First-principles data

- a-Al2O3 with an OH site density of 7.2 sites/nm², benzaldehyde adsorbed, in-plane cell area 1.11 nm²: ωB97M-V//r²SCAN+rVV10 (remark: not checked against measurements; one patch of a glass that a learned potential made; the slab has a lower form) molecular adsorption energy (negative if bound) -1.23 eV
- a-SiO2 with an OH site density of 4.1 sites/nm², RuO4 adsorbed on a full inhibitor layer of trimethoxy(propyl)silane (bound by Si(nPr)(OMe)3 + H* → SiC5H13O2* + CH4O; 2.8 per nm²), less one molecule per cell,, in-plane cell area 1.45 nm²: optB88-vdW//r²SCAN+rVV10 (remark: not checked against measurements; one patch of a glass that a learned potential made; the slab has a lower form) molecular adsorption energy (negative if bound) -0.77 eV
- amorphous Ta2O5 with 4.7 OH per nm², bis(ethylcyclopentadienyl)ruthenium adsorbed on a full inhibitor layer of acetic acid (bound by AcOH + OH* → C2H3O2* + H2O; 3.9 per nm²), less one molecule per cell,, 1.27 nm² cell: r²SCAN+rVV10 (remark: not checked against measurements; includes a rearrangement of the surface; one patch of a glass that a learned potential made; the slab has a lower form) molecular adsorption energy (negative if bound) -1.41 eV
- amorphous Si3N4 with 4.3 NH2 and 4.3 NH per nm², MoO2Cl2 adsorbed on a full inhibitor layer of 1,2-ethanedithiol (bound by ethanedithiol + NH2* → C2H5S2* + NH3; 3.4 per nm²), 1.16 nm² cell: rev-vdW-DF2//r²SCAN+rVV10 (remark: not checked against measurements; one patch of a glass that a learned potential made; the reference layer relaxed to a lower form; the slab has a lower form) molecular adsorption energy (negative if bound) -0.54 eV
- bare W(110), pentakis(dimethylamido)tantalum adsorbed on a full inhibitor layer of bis(dimethylamino)dimethylsilane (bound by SiMe2(NMe2)2 → SiC4H12N* + C2H6N*; 1.3 per nm²), less one molecule per cell,, 1.48 nm² cell: r²SCAN+rVV10 (remark: not checked against measurements) molecular adsorption energy (negative if bound) -1.23 eV
- TiN (100), bare, methanethiol adsorbed, in-plane cell area 1.16 nm²: optB88-vdW//r²SCAN+rVV10 (remark: not checked against measurements) molecular adsorption energy (negative if bound) -0.78 eV
- Si(100)-(2×1), with one H on each dimer atom, MoOCl4 adsorbed, 1.18 nm² cell: r²SCAN+rVV10 (remark: not checked against measurements; an electron probably moves on adsorption) molecular adsorption energy (negative if bound) -0.75 eV
- a-HfO2 with an OH site density of 6.7 sites/nm², tricarbonyl(trimethylenemethane)ruthenium adsorbed on a full inhibitor layer of acetic acid (bound by AcOH + OH* → C2H3O2* + H2O; 6.7 per nm²), in-plane cell area 1.19 nm²: r²SCAN+rVV10 (remark: not checked against measurements; one patch of a glass that a learned potential made) molecular adsorption energy (negative if bound) -0.64 eV
- hydroxylated ZrO2(-111) in the monoclinic phase, with 4.5 bridging OH/nm², H2 adsorbed on a full inhibitor layer of acetic acid (bound by AcOH + OH* → C2H3O2* + H2O; 4.5 per nm²), in-plane cell area 1.33 nm²: HSE06-D3(BJ)//r²SCAN+rVV10 (remark: r2SCAN+rVV10 missed its lab check on layers' densities and losses) molecular adsorption energy (negative if bound) -0.23 eV
- bare Mo(110) surface, Mo(CO)6 adsorbed on a full inhibitor layer of methanethiol (bound by MeSH → CH3S* + ½ H2; 7.8 per nm²), less one molecule per cell,, in-plane cell area 1.54 nm²: r²SCAN+rVV10 (remark: not checked against measurements) molecular adsorption energy (negative if bound) -0.49 eV
- bare Ru(0001) surface, tetrakis(ethylmethylamido)hafnium adsorbed on a full inhibitor layer of (dimethylamino)trimethylsilane (bound by SiMe3(NMe2) → SiC5H14N* + ½ H2; 1.9 per nm²), in-plane cell area 1.57 nm²: optB88-vdW//r²SCAN+rVV10 (remark: not checked against measurements) molecular adsorption energy (negative if bound) -0.88 eV
- bare Cu(111), bis(cyclopentadienyl)ruthenium adsorbed on a full inhibitor layer of butanethiol (bound by BuSH → C4H9S* + ½ H2; 6.1 per nm²), 1.48 nm² cell: r²SCAN+rVV10 (remark: not checked against measurements) molecular adsorption energy (negative if bound) -0.38 eV
- W native oxide, modeled as a-WO3 with 4.1 OH/nm², butylphosphonic acid adsorbed, in-plane cell area 1.46 nm²: rev-vdW-DF2//r²SCAN+rVV10 (remark: not checked against measurements; one patch of a glass that a learned potential made) molecular adsorption energy (negative if bound) -1.57 eV
- bare Pt(111), acetylacetone (enol) adsorbed, 1.07 nm² cell: r²SCAN+rVV10 (remark: its electronic state is in doubt) molecular adsorption energy (negative if bound) -1.52 eV